First-principles data

Formula; Method; Remark; Result
a-ZrO2 with a largely disordered Sr overlayer, with 4.5 O/nm² at the interface; r2SCAN with HSE06 band edges; "a learned potential made the glass; doubtful"; Schottky barrier height for holes 4.418 eV
a-Ge0.7Er0.3O1.85/GaN insulator-semiconductor interface; r2SCAN with hybrid band edges; "a learned potential made the glass; 4f levels left out"; valence band offset (barrier for holes) 1.617 eV
a-ZrO2 with a crystalline TaZrN2 overlayer, with 4.5 O/nm² at the interface; r2SCAN with HSE06 band edges; "a learned potential made the glass; doubtful"; Schottky barrier height for holes 3.701 eV
a-Ti0.8Nb0.2O2.1/GaN insulator-semiconductor interface; r2SCAN with hybrid band edges; a learned potential made the glass; valence band offset (barrier for holes) 0.821 eV
a-ZrO2 with a crystalline NbW overlayer, with 4.5 O/nm² at the interface; r2SCAN with HSE06 band edges; "a learned potential made the glass; doubtful"; Schottky barrier height for holes 3.815 eV
a-HfO2 with an Ir3Ni overlayer; r2SCAN with HSE06 band edges; "a learned potential made the glass; doubtful"; Schottky barrier height for holes 3.228 eV
BiOI monolayer contacted by Pd(111); r2SCAN+rVV10 with HSE06 band edges; this method failed a lab check: a barrier's change between two contacts, against spectra; Schottky barrier height for holes 2.286 eV
a-Al2O3 with a crystalline Y overlayer; r2SCAN with HSE06 band edges; "a learned potential made the glass; doubtful"; Schottky barrier height for holes 5.096 eV
a-Hf0.9Nb0.1O2.05/GaN insulator-semiconductor interface; r2SCAN with hybrid band edges; a learned potential made the glass; valence band offset (barrier for holes) 0.975 eV
a-ZrO2 with a crystalline Ta3Ni overlayer, with 4.5 O/nm² at the interface; r2SCAN with HSE06 band edges; "a learned potential made the glass; doubtful"; Schottky barrier height for holes 3.995 eV
a-ZrO2 with a crystalline Ir3Pd overlayer; r2SCAN with HSE06 band edges; "a learned potential made the glass; doubtful"; Schottky barrier height for holes 3.084 eV
a-Mg2Ta2O7/4H-SiC insulator-semiconductor interface; r2SCAN with hybrid band edges; a learned potential made the glass; valence band offset (barrier for holes) 2.543 eV
a-Nb0.6Ta0.4O2.5/4H-SiC insulator-semiconductor interface; r2SCAN with hybrid band edges; a learned potential made the glass; valence band offset (barrier for holes) 2.222 eV
a-Al2O3 with a Tl3Ti overlayer; r2SCAN with HSE06 band edges; "a learned potential made the glass; doubtful"; Schottky barrier height for holes 4.468 eV
crystalline V3TiN4 on amorphous HfO2 with 7 O/nm² between them; r2SCAN with HSE06 band edges; "a learned potential made the glass; doubtful"; Schottky barrier height for holes 3.677 eV
a-HfO2 with a BiPd overlayer; r2SCAN with HSE06 band edges; "a learned potential made the glass; doubtful"; Schottky barrier height for holes 3.454 eV